Calculated properties

## Σ3 (110) twist grain boundary in bcc Mo
DFT (r2SCAN) results
remark: not checked against measurements
work of separation: 5.40 J/m²

## the Σ97 (978)[11-2] symmetric tilt grain boundary in bcc W
RPBE results
remark: not checked against measurements
work of separation: 4.39 J/m²

## Σ53 (6-41)[11-2] symmetric tilt grain boundary in fcc Rh
DFT-PBEsol results
remark: not checked against measurements
work of separation: 4.37 J/m²

## Σ7 (321)[-111] symmetric tilt grain boundary in fcc Ir
RPBE results
remark: not checked against measurements
work of separation: 3.86 J/m²